We ran TASK on an O vacancy near the interface of orthorhombic Hf0.5Zr0.5O2(100) on amorphous SiO2 (distance from interface 1 into o-Hf0.5Zr0.5O2: 3.0 Å, site bonded to 2 hafnium and 2 zirconium atoms) (remark: one site in one model; the same calculation in HSE06 missed its lab check) and found that its Et − EV (+1/0, o-Hf0.5Zr0.5O2) is 3.70 eV, its Et − EV (0/-1, o-Hf0.5Zr0.5O2) is 4.64 eV and its Et − EV (-1/-2, o-Hf0.5Zr0.5O2) is 4.73 eV.